r2SCAN predicts that tetragonal Bi₂IrO₆ in P4₂/mnm has a mean atoms-in-molecules (AIM) basin volume for Bi of 16.7 Å³, a mean atoms-in-molecules (AIM) basin volume for Ir of 11.6 Å³ and a mean atoms-in-molecules (AIM) basin volume for O of 13.6 Å³.
r2SCAN gives Zr6MnGa2 in P-62m a mean atoms-in-molecules (AIM) basin volume for Zr of 18.3 Å³, a mean atoms-in-molecules (AIM) basin volume for Mn of 22.1 Å³ and a mean atoms-in-molecules (AIM) basin volume for Ga of 25.2 Å³.
r2SCAN+rVV10 predicts that monoclinic Ba₂BiTaS₆ in C2/m has a mean atoms-in-molecules (AIM) basin volume for Ba of 27.3 Å³, a mean atoms-in-molecules (AIM) basin volume for Bi of 20.4 Å³, a mean atoms-in-molecules (AIM) basin volume for Ta of 11.9 Å³ and a mean atoms-in-molecules (AIM) basin volume for S of 28.7 Å³.
r2SCAN gives tetragonal V₃P₂ in P4/m a mean atoms-in-molecules (AIM) basin volume for V of 10.0 Å³ and a mean atoms-in-molecules (AIM) basin volume for P of 17.8 Å³.
r2SCAN predicts that rhombohedral SrBi₂O₃(TeO₃) in R3 has a mean atoms-in-molecules (AIM) basin volume for Sr of 18.0 Å³, a mean atoms-in-molecules (AIM) basin volume for Bi of 21.3 Å³, a mean atoms-in-molecules (AIM) basin volume for Te of 18.9 Å³ and a mean atoms-in-molecules (AIM) basin volume for O of 15.9 Å³.
r2SCAN predicts that hexagonal LaRuZn in P6̄2m has a mean atoms-in-molecules (AIM) basin volume for La of 21.1 Å³, a mean atoms-in-molecules (AIM) basin volume for Ru of 23.0 Å³ and a mean atoms-in-molecules (AIM) basin volume for Zn of 16.0 Å³.
r2SCAN gives V5Mo5Si6 in Amm2 a mean atoms-in-molecules (AIM) basin volume for V of 9.8 Å³, a mean atoms-in-molecules (AIM) basin volume for Mo of 15.6 Å³ and a mean atoms-in-molecules (AIM) basin volume for Si of 14.9 Å³.
r2SCAN gives eta-W₃Co₃N a mean atoms-in-molecules (AIM) basin volume for W of 14.2 Å³, a mean atoms-in-molecules (AIM) basin volume for Co of 10.7 Å³ and a mean atoms-in-molecules (AIM) basin volume for N of 8.6 Å³.
r2SCAN predicts that monoclinic Ag₅In₂Ga₄ in C2/m has a mean atoms-in-molecules (AIM) basin volume for Ag of 19.4 Å³, a mean atoms-in-molecules (AIM) basin volume for In of 21.0 Å³ and a mean atoms-in-molecules (AIM) basin volume for Ga of 18.0 Å³.
r2SCAN gives monoclinic Sr₄PdIn in C2/c a mean atoms-in-molecules (AIM) basin volume for Sr of 28.3 Å³, a mean atoms-in-molecules (AIM) basin volume for Pd of 45.1 Å³ and a mean atoms-in-molecules (AIM) basin volume for In of 73.0 Å³.
r2SCAN+rVV10 predicts that triclinic C₁₇H₁₂MnNO₄ in P1̄ has a mean atoms-in-molecules (AIM) basin volume for N of 11.7 Å³, a mean atoms-in-molecules (AIM) basin volume for H of 6.7 Å³, a mean atoms-in-molecules (AIM) basin volume for Mn of 8.0 Å³, a mean atoms-in-molecules (AIM) basin volume for C of 10.5 Å³ and a mean atoms-in-molecules (AIM) basin volume for O of 17.7 Å³.
r2SCAN gives Zr4CoAg in P4/mmm a mean atoms-in-molecules (AIM) basin volume for Zr of 19.1 Å³, a mean atoms-in-molecules (AIM) basin volume for Co of 19.7 Å³ and a mean atoms-in-molecules (AIM) basin volume for Ag of 24.0 Å³.